* GeSi3C3Sn (Amm2, no. 38), As atom occupying a C lattice site (4-fold site), 1 in 12: r2SCAN+D3(BJ)-ATM substitution energy E_sub 1.49 eV
* ScAg2ZnF7 (Imm2, no. 44), Cd atom occupying a Zn lattice site, 1 in 4: GGA-PBEsol substitution energy E_sub 0.75 eV
* TaSn4S7Se3 (P3m1, no. 156), Ga atom occupying a Sn lattice site (site 3 of 4), 1 in 12: PET-MAD-S 1.6 (machine-learned potential) (remark: doubtful: it includes the strain energy of another functional's geometry) substitution energy E_sub 0.38 eV
* Sc6O5 (C2/m, no. 12), F atom occupying an O lattice site (site 3 of 3), 1 in 15: HSE06 substitution energy E_sub 2.13 eV
* Ba2TiO4 (P21/c, no. 14), Ga atom occupying a Ti lattice site, 1 in 4: r2SCAN+rVV10 (remark: doubtful: it includes the strain energy of another functional's geometry) substitution energy E_sub 6.23 eV
* Ag3AsO4 (P-43n, no. 218), Na atom occupying an As lattice site, 1 in 4: GGA-PBEsol substitution energy E_sub 4.02 eV
* Nb2W2S5Se3 (P1, no. 1), Cl atom occupying a Se lattice site (site 1 of 3), 1 in 6: optB88-vdW (remark: doubtful: it includes the strain energy of another functional's geometry) substitution energy E_sub 0.13 eV
* Cu2ZnGeTe4 (I-42m, no. 121), Sn atom occupying a Te lattice site, 1 in 16: HSE06 (remark: doubtful: it includes the strain energy of another functional's geometry) substitution energy E_sub 1.97 eV
* Y4Zr3O12 (P-1, no. 2), H atom occupying an O lattice site (site 1 of 6), 1 in 24: GGA-PBEsol substitution energy E_sub 5.57 eV
* Cd3Zn4O7 (Cm), Ga substituting for Zn (site 1 of 4), 1 in 12: GGA-PBEsol substitution energy E_sub -0.92 eV
* SnGe3Se3Te (R3m, no. 160), Ga atom occupying a Sn lattice site, 1 in 4: GGA-PBEsol substitution energy E_sub 0.16 eV
* Mo2ReS5Te (Cm, no. 8), Sb atom occupying a Te lattice site, 1 in 4: r2SCAN+D3(BJ) substitution energy E_sub -0.20 eV
* famatinite (Cu3SbS4), Ga atom occupying a Sb lattice site, 1 in 4: r²SCAN substitution energy E_sub -1.72 eV
* Bi2O2Te (I4/mmm), Sb substituting for Te, 1 in 5: SCAN+rVV10 (remark: doubtful: it includes the strain energy of another functional's geometry) substitution energy E_sub 1.46 eV
* Ba3ScIr2O9 (P-3m1, no. 164), Y atom occupying a Ba lattice site (site 1 of 2), 1 in 6: SevenNet-0 (machine-learned potential) substitution energy E_sub -1.56 eV
* HfZrNi2Ge4 (P4mm, no. 99), Y atom occupying a Zr lattice site, 1 in 4: MS0 (remark: doubtful: it includes the strain energy of another functional's geometry) substitution energy E_sub 0.23 eV
* Y2Cu3Zn4Al (P-4m2, no. 115), Ga atom occupying an Al lattice site, 1 in 4: PET-OMAD-S (machine-learned potential) substitution energy E_sub -0.07 eV
* KMgTlSiTe4 (I222), Se substituting for Te, 1 in 16: PET-OMat-S (machine-learned potential) substitution energy E_sub -0.54 eV
* C15 NbCo2 (Fd-3m, no. 227), Si atom occupying a Co lattice site, 1 in 16: r²SCAN substitution energy E_sub -2.22 eV
* MoSCl3 (P-1), O substituting for Cl (site 2 of 3), 1 in 24: r2SCAN+rVV10 (remark: doubtful: it includes the strain energy of another functional's geometry) substitution energy E_sub -0.46 eV
* Ti2MoGe2Si4 (C222, no. 21), Ga atom occupying a Ge lattice site, 1 in 8: BEEF-vdW (remark: doubtful: it includes the strain energy of another functional's geometry) substitution energy E_sub 0.00 eV
* MgHgS2 (Cm, no. 8), Cu atom occupying a Mg lattice site (site 2 of 2), 1 in 8: r²SCAN substitution energy E_sub 3.35 eV
* tetragonal Cu2CdGeSe4, Sn atom occupying a Se lattice site, 1 in 16: GGA-PBEsol substitution energy E_sub 1.78 eV
* Fe4Al3Ge (P4/mmm, no. 123), Pb atom occupying an Al lattice site (site 2 of 2), 1 in 12: MACE-MPA-0 (machine-learned potential) substitution energy E_sub 3.38 eV